DFT results

* AuPd4 (I4/mmm): HSE06 (remark: doubtful: it relaxed to a cell whose proportions differ from the given one's by over 8%) formation enthalpy -0.04 eV per atom
* CdSbP (C2): LDA formation enthalpy 0.01 eV per atom
* ordered HfBr2.5Cl0.5 (Amm2): r²SCAN (remark: doubtful: it includes the strain energy of another functional's geometry) formation enthalpy -1.70 eV per atom
* Ga2AlAs2P (Imm2): r²SCAN formation enthalpy -0.54 eV per atom